DFT results

At the RPBE level, a threefold-coordinated Si atom with one dangling bond and three Si neighbours, near the interface between Al$_{2}$O$_{3}$ and Si(001) (0.5 Å into the Si from interface 2, the lower (001) face of Si against Al2O3, total charge 0, reaction: Si-H + H′2 → Si-H′ + HH′) (remark: one path at one site in one model; the same calculation in HSE06 missed its lab check) shows an energy barrier from the initial state to the transition state of 2.42 eV, an E$_{a}$,rev of 2.34 eV and a ΔE$_{rxn}$ of 0.08 eV.
At the r²SCAN+rVV10 level, a C dangling bond (backed by three Si) near the interface of SiO2 on the polar faces of 4H-SiC (model 2) (0.8 Å into the 4H-SiC from interface 2, the C face, (000-1), of 4H-SiC against SiO2, total charge 0, reaction: C• + H2 → C-H + H) (remark: one path at one site in one model; the start is hardly a minimum; the same calculation in HSE06 missed its lab check) shows an energy barrier from the initial state to the transition state of 0.01 eV and a ΔE$_{rxn}$ of -0.11 eV.
At the DFT (r2SCAN) level, an O vacancy near the interface of amorphous SiO2 on β-Ga2O3(-201) (1.7 Å into the β-Ga2O3 from interface 1, total charge +1, reaction: H in the O vacancy → the vacancy + H on a nearby anion) (remark: one path at one site in one model; not checked against measurements) shows an energy barrier from the initial state to the transition state of 1.56 eV, an E$_{a}$,rev of 1.55 eV and a ΔE$_{rxn}$ of 0.01 eV.
According to DFT (r2SCAN), threefold-coordinated Ge atom bonded to two Ge and one O, close to the Al$_{2}$O$_{3}$/Ge(001) interface (0.9 Å into the Ge from interface 1, the upper (001) face of Ge against Al2O3, total charge 0, reaction: Ge-H → bare Ge + H in a nearby bond) (remark: one path at one site in one model; the bonds that change differ from those named; not checked against measurements) has an energy barrier from the initial state to the transition state of 1.99 eV, an E$_{a}$,rev of 1.43 eV and a ΔE$_{rxn}$ of 0.56 eV.
At the r²SCAN+rVV10 level, near-interface V_O, amorphous SiO$_{2}$ on 1L MoS$_{2}$ (8.0 Å into the amorphous SiO2 from interface 1, total charge +1, reaction: Si-H-Si → Si-Si + H on a nearby anion) (remark: one path at one site in one model; may include a change elsewhere in the stack; not checked against measurements) shows an energy barrier from the initial state to the transition state of 2.36 eV.
According to HISS, a near-interface O vacancy in interface model 3 of SiO$_{2}$ on Si(001) (0.9 Å into the Si from interface 1, total charge 0, reaction: Si-Si + H2 → Si-H + H-Si) (remark: one path at one site in one model; not checked against measurements) has an energy barrier from the initial state to the transition state of 1.57 eV, an E$_{a}$,rev of 2.32 eV and a ΔE$_{rxn}$ of -0.75 eV.
According to RPBE, a Ge-centred dangling bond with Si₂Ge back-bonds near the SiO$_{2}$/Si$_{0.5}$Ge$_{0.5}$(001) interface with Si$_{0.5}$Ge$_{0.5}$ at its own relaxed lattice constant (0.5 Å into the Si0.5Ge0.5 from interface 2, total charge 0, reaction: Ge• + HCl → Ge-Cl + H) (remark: one path at one site in one model; a route with other bond changes is lower; the released atom ends up bonded, not free; not checked against measurements) has an energy barrier from the initial state to the transition state of 0.36 eV and an E$_{a}$,rev of 1.09 eV.
According to DFT (r2SCAN), oxygen vacancy near the a-Al$_{2}$O$_{3}$/a-SiO$_{2}$ interface (2.6 Å into the amorphous Al2O3 from interface 1, total charge +2, reaction: H in the O vacancy + H on a nearby anion → the vacancy + H2) (remark: one path at one site in one model; the H2 is bound to the site; not checked against measurements) has an energy barrier from the initial state to the transition state of 0.30 eV, an E$_{a}$,rev of 0.08 eV and a ΔE$_{rxn}$ of 0.23 eV.
According to HISS, a vacant O site near the interface of orthorhombic-phase Hf$_{0.5}$Zr$_{0.5}$O$_{2}$(100) on amorphous Al$_{2}$O$_{3}$ (1.3 Å into the amorphous Al2O3 from interface 1, total charge 0, reaction: the O vacancy + H2 → 2 H on its cations) (remark: one path at one site in one model; the reactants have a lower arrangement; not checked against measurements) has an energy barrier from the initial state to the transition state of 0.14 eV and a ΔE$_{rxn}$ of -2.21 eV.
At the r²SCAN+rVV10 level, a regular Si-O bond in the near-interface region of SiO$_{2}$ on the (1-100) surface of GaN (1.3 Å into the amorphous SiO2 from interface 1, total charge 0, reaction: Si-O + H2O → Si-OH + H-O) (remark: one path at one site in one model; the bonds that change differ from those named; may include a change elsewhere in the stack; not checked against measurements) shows an energy barrier from the initial state to the transition state of 2.14 eV, an E$_{a}$,rev of 2.47 eV and a ΔE$_{rxn}$ of -0.33 eV.
At the HSE06+D3(BJ) level, a normal Al-Sn bond close to the amorphous Al$_{2}$O$_{3}$/SnO(001) interface (0.7 Å into the SnO from interface 1, total charge +1, reaction: Al-H-Sn → Al-Sn + H on a nearby anion) (remark: one path at one site in one model; not checked against measurements) shows an energy barrier from the initial state to the transition state of 0.54 eV, an E$_{a}$,rev of 1.67 eV and a ΔE$_{rxn}$ of -1.13 eV.
According to r²SCAN+rVV10, a Ga dangling bond (backed by three N) near the interface of SiO2 on the polar faces of Al0.25Ga0.75N (0.6 Å into the Al0.25Ga0.75N from interface 1, the metal face, (0001), of Al0.25Ga0.75N against SiO2, total charge 0, reaction: Ga• + H2O → Ga-OH + H) (remark: one path at one site in one model; the released atom ends up bonded, not free; more than one step, with one saddle converged; not checked against measurements) has an energy barrier from the initial state to the transition state of 1.60 eV.